DFT results

We ran r²SCAN+rVV10 on In_2 adsorbed on the (2×1) O/W(110) surface with 0.50 ML O in triply coordinated sites (most stable isomer lying flat on the surface) and found that its shortest In-In distance within the cluster is 3.14 Å, its shortest distance to a surface O atom is 2.66 Å, its net Bader charge on the cluster is 0.73 e, its net Hirshfeld spin moment on the cluster is 0.0 μB and its adhesion energy against the free cluster frozen in this shape (positive if bound) is 4.24 eV.
We ran r²SCAN+rVV10 on a 3-atom indium nucleus on the clean NiAl(110) surface (most stable 3D or vertical isomer) and found that its shortest In-In distance within the cluster is 3.04 Å, its shortest distance to a surface Ni atom is 2.55 Å, its net Bader charge on the cluster is 0.49 e, its net Hirshfeld spin moment on the cluster is 0.0 μB and its adhesion energy against the free cluster frozen in this shape (positive if bound) is 4.98 eV.
We ran PBEsol on a 6-atom In cluster on clean beta-phase Mo₂N(001) (most stable isomer lying flat on the surface) and found that its shortest In-In distance within the cluster is 3.02 Å, its shortest distance to a surface N atom is 2.44 Å, its net Bader charge on the cluster is 0.18 e, its net Hirshfeld spin moment on the cluster is 0.0 μB and its adhesion energy against the free cluster frozen in this shape (positive if bound) is 11.37 eV.